First-principles data

## AgPtAuO2 (No. 156)
r²SCAN results
volume: 14.9 Å³/atom

## Zn2ZrS4 (No. 6)
r2SCAN+rVV10 results
volume: 21.0 Å³/atom

## Li2Sc3AsS4 (No. 166)
r²SCAN results
volume: 19.9 Å³/atom

## Au5SbS4 (No. 57)
r2SCAN+rVV10 results
volume: 23.8 Å³/atom

## Sc3RhB2 (No. 57)
r²SCAN results
volume: 15.0 Å³/atom

## YCoGaTe5 (No. 2)
r2SCAN+rVV10 results
volume: 29.7 Å³/atom

## Tm4Se3S3 (I213)
r²SCAN results
volume: 25.9 Å³/atom

## Rh2RuTe6 (No. 8)
r2SCAN+rVV10 results
volume: 23.7 Å³/atom

## CrWF6 (No. 155)
r2SCAN+U results
volume: 12.9 Å³/atom

## Li9Al13Cr6O30 (No. 10)
r2SCAN+U results
volume: 9.1 Å³/atom

## V2AlAs3 (No. 193)
r2SCAN+rVV10 results
volume: 17.1 Å³/atom

## Mg3ScAlN4 (No. 15)
r²SCAN results
volume: 11.7 Å³/atom